First-principles data

crystal & theory & remark & result \\
\hline
CH$_{3}$C(CH$_{2}$)CH$_{3}$* dissociation to CH$_{3}$C(CH$_{2}$)CH$_{2}$* + H* at the (10-15) surface of ruthenium & harmonic transition-state theory on r²SCAN+rVV10//rev-vdW-DF2 & the same calculation in rev-vdW-DF2 missed its lab check on barriers & 200 °C forward rate constant, log10(k/s⁻¹) 12.2; 300 °C forward rate constant, log10(k/s⁻¹) 12.3; 400 °C forward rate constant, log10(k/s⁻¹) 12.4; 300 °C reverse rate constant per site at unit coverages, log10(k/s⁻¹) 5.4; log10 of the reaction probability per gas-surface collision at 300 °C 0.0 \\
the reaction COH* → CO* + H* on Si-terminated IrSi(011) (axes b < a < c) & harmonic transition-state theory on RPBE//rev-vdW-DF2 & - & 200 °C forward rate constant, log10(k/s⁻¹) 5.8; 300 °C forward rate constant, log10(k/s⁻¹) 7.0; 400 °C forward rate constant, log10(k/s⁻¹) 7.9; 300 °C reverse rate constant per site at unit coverages, log10(k/s⁻¹) -3.0 \\